DFT results

BaSr2Ga (No. 99) by WC => density of states within about 0.2 eV of the Fermi energy 0.852 states/eV per atom, avg. Fermi velocity v_F 2.941 10⁵ m/s
Ti3S3Se2Te (No. 146), under 1 GPa pressure by SOGGA11 => density of states within about 0.2 eV of the Fermi energy 0.317 states/eV per atom
MoNiCu2 (No. 99) by r²SCAN-L => density of states within about 0.2 eV of the Fermi energy 0.705 states/eV per atom, avg. Fermi velocity v_F 3.458 10⁵ m/s
BaSrMg2 (P4/mmm) by DFT-LDA => density of states within about 0.2 eV of the Fermi energy 0.846 states/eV per atom, avg. Fermi velocity v_F 4.043 10⁵ m/s
ordered CaIn0.5Ga0.5P (No. 99), under 3 GPa pressure by DFT (PBEsol) => density of states within about 0.2 eV of the Fermi energy 0.267 states/eV per atom
Ti2AlSn (I-4m2) by rSCAN => density of states within about 0.2 eV of the Fermi energy 0.617 states/eV per atom, avg. Fermi velocity v_F 3.570 10⁵ m/s
Ti2AlN (No. 166) by DFT (PBEsol) => density of states within about 0.2 eV of the Fermi energy 0.455 states/eV per atom, avg. Fermi velocity v_F 3.262 10⁵ m/s, directionally averaged bare plasma frequency 3.566 eV, Drude plasma frequency for light polarized in the basal plane 3.498 eV, intraband plasma energy for polarisation parallel to the c axis 3.699 eV, bulk resistivity × MFP, directional mean 15.63 10⁻¹⁶ Ω m²
HfTaN (No. 31), cell parameters taken from HfZrN by DFT (PBEsol) => density of states within about 0.2 eV of the Fermi energy 0.488 states/eV per atom, directionally averaged bare plasma frequency 3.842 eV, bulk resistivity × MFP, directional mean 14.59 10⁻¹⁶ Ω m²
Ag3ZnIn2 (No. 123) by DFT (PBEsol) => density of states within about 0.2 eV of the Fermi energy 0.280 states/eV per atom, directionally averaged bare plasma frequency 7.773 eV, Drude plasma frequency for light polarized in the basal plane 8.114 eV, intraband plasma energy for polarisation parallel to the c axis 7.041 eV, bulk resistivity × MFP, directional mean 10.43 10⁻¹⁶ Ω m², in-plane ρ_0 × λ (⊥ c) 9.778 10⁻¹⁶ Ω m²
SrCuZnGa2 (No. 119), cell parameters taken from SrAuZnGa2 by DFT (r2SCAN) => density of states within about 0.2 eV of the Fermi energy 0.436 states/eV per atom, directionally averaged bare plasma frequency 5.675 eV, Drude plasma frequency for light polarized in the basal plane 5.549 eV, intraband plasma energy for polarisation parallel to the c axis 5.918 eV, bulk resistivity × MFP, directional mean 12.17 10⁻¹⁶ Ω m², in-plane ρ_0 × λ (⊥ c) 11.77 10⁻¹⁶ Ω m²
YNi4Cu (No. 216) by DFT (r2SCAN) => density of states within about 0.2 eV of the Fermi energy 1.035 states/eV per atom
TaNbCo3Ni (No. 160) by hybrid DFT (HSE06) => density of states within about 0.2 eV of the Fermi energy 0.614 states/eV per atom
CoB (cobalt monoboride) (No. 62), +3% shear deformation between [001] and [010] by WC => density of states within about 0.2 eV of the Fermi energy 0.216 states/eV per atom
HfCd (No. 129) by r²SCAN+SOC => density of states within about 0.2 eV of the Fermi energy 0.493 states/eV per atom
Ti2VAg (No. 131) by OFR2 => density of states within about 0.2 eV of the Fermi energy 0.915 states/eV per atom
Mo2CuRh (No. 139) by r²SCAN+rVV10 => density of states within about 0.2 eV of the Fermi energy 1.064 states/eV per atom, avg. Fermi velocity v_F 3.470 10⁵ m/s
B2 TiCo, +4.5% shear deformation between [001] and [110] by DFT-LDA => density of states within about 0.2 eV of the Fermi energy 1.325 states/eV per atom, avg. Fermi velocity v_F 3.224 10⁵ m/s, maximum atom-resolved spin moment 0.000 Bohr magnetons
Co4Ti3Mn (No. 229) by DFT (r2SCAN) => density of states within about 0.2 eV of the Fermi energy 0.591 states/eV per atom, spin polarisation near the Fermi level 76.09 %, maximum atom-resolved spin moment 3.487 Bohr magnetons
CaYIrRh3 (No. 160), +3.6% shear deformation between [0001] and [1-100] by LAK => density of states within about 0.2 eV of the Fermi energy 0.768 states/eV per atom
Hf2GaGe3 (No. 166) by MS2 => density of states within about 0.2 eV of the Fermi energy 0.621 states/eV per atom
InAlBAs3 (No. 156) by DFT (r2SCAN) => density of states within about 0.2 eV of the Fermi energy 0.038 states/eV per atom
Mg2PtAg (No. 225) by DFT (PBEsol) => density of states within about 0.2 eV of the Fermi energy 0.315 states/eV per atom, avg. Fermi velocity v_F 10.42 10⁵ m/s, G_Hill 34.58 GPa, E_Hill 93.13 GPa, C11 117.4 GPa, C12 93.14 GPa
Ca2P (No. 58), cell parameters taken from Sr2P by HSE12s => density of states within about 0.2 eV of the Fermi energy 0.745 states/eV per atom
MgSnTe (F-43m) by DFT-LDA => density of states within about 0.2 eV of the Fermi energy 0.481 states/eV per atom, avg. Fermi velocity v_F 4.997 10⁵ m/s